Simulation summary

Formula  Symmetry  experiment  Theory  Remark  Heat of formation [eV/atom]
orthorhombic In₃B₂As₅  Imm2, no. 44  -  DFT-PBEsol  -  0.08
monoclinic ordered Ta₀.₅Nb₀.₅W₂  C2/m, no. 12  -  PET-MAD-S 1.6 (machine-learned potential)  -  -0.06
orthorhombic ordered Mg₀.₅Cd₀.₂₅Zn₀.₂₅O  Cmmm, no. 65  -  DFT-PBEsol  -  -1.93
tetragonal CaB₂Se₄  I4/m, no. 87  -  DFT-PBEsol  -  -0.59
orthorhombic Co₆HfZrTiSi₆  Fmm2, no. 42  -  PET-OMat-S (machine-learned potential)  -  -0.72
tetragonal BaAuZn₂Pb  I4mm, no. 107  -  r²SCAN+rVV10  doubtful: it includes the strain energy of another functional's geometry  -0.43
monoclinic Co₂NiAg  P2₁/m, no. 11  -  DFT-HSE06  doubtful: the cell isn't fully relaxed  0.09
Hf2RuAl3  P63/mmc  -  PET-OMat-S (machine-learned potential)  -  -0.60
tetragonal ScTiRh₂  P4/mmm, no. 123  -  RPA@r²SCAN  doubtful: it includes the strain energy of another functional's geometry  -0.86
trigonal Hf₅TaGeC₃  P3m1, no. 156  -  DFT-PBEsol  -  -0.58
orthorhombic Hf₂ZrCrN₄  Pmmm, no. 47  -  MS1  -  -1.46
MnCoAl2  P4/mmm  -  RPA@PBEsol  doubtful: it includes the strain energy of another functional's geometry  -0.35
hexagonal NbWIr₆  P-6m2, no. 187  -  LAK  -  -0.53
tetragonal ordered Mg₀.₅Hg₀.₅PbAs₂  I-4, no. 82  -  TM  -  0.07
orthorhombic ordered Ta₀.₆Nb₀.₄C  Immm, no. 71  -  r²SCAN+SOC  doubtful: it includes the strain energy of another functional's geometry  -0.72
RuCo2CuNiAl5  Amm2  -  MACE-MPA-0 (machine-learned potential)  -  -0.56
Sn2Pb3STe4  C2/m  -  SevenNet-l3i5 (machine-learned potential)  -  -0.38
tetragonal Au₂InBi  P4/mmm, no. 123  -  PET-MAD-S 1.6 (machine-learned potential)  -  -0.07
trigonal ZrW₂S₈  P-3m1, no. 164  -  rev-vdW-DF2  -  -0.60
trigonal Ge₂CuS₃  P-3m1, no. 164  -  DFT-HSE06  doubtful: it includes the strain energy of another functional's geometry  -0.11
hexagonal ordered Ba₀.₅Sr₀.₅CuSi  P-6m2, no. 187  -  PET-OMAD-S (machine-learned potential)  -  -0.30
tetragonal VCr₇  I4/mmm, no. 139  -  SevenNet-l3i5 (machine-learned potential)  -  -0.06
SrRh2SiGe  Cm  -  SG4  doubtful: it includes the strain energy of another functional's geometry  -0.88
orthorhombic Ti₂AuAg  Pmma, no. 51  -  DFT-PBEsol  -  -0.28
tetragonal GST-124  I-4m2, no. 119  GeSb2Te4 (phase not stated): formation enthalpy -92 kJ/mol  PET-OMat-S (machine-learned potential)  -  -0.02
tetragonal ordered Hf₀.₂₅Zr₀.₂₅Ti₀.₅O₂  P-42m, no. 111  -  RPA@r²SCAN  -  -3.33
monoclinic Au₈Zn₂Tl  C2/m, no. 12  -  DFT-HSE06  -  -0.09
CdSnP2  P-4m2  CdSnP2 (I-42d): formation enthalpy -89.8 kJ/mol  rSCAN  -  -0.15
TaMoNiAl  F-43m  -  RPA@r²SCAN  -  -0.14
orthorhombic ordered PbSnS₁.₅Te₀.₅  Pmm2, no. 25  -  DFT-PBEsol  -  -0.42
tetragonal ordered PbMo₀.₅W₀.₅O₄  I-4, no. 82  -  DFT-HSE06  -  -1.86
TaMo3SSe7  Pm  -  rev-vdW-DF2  -  -0.75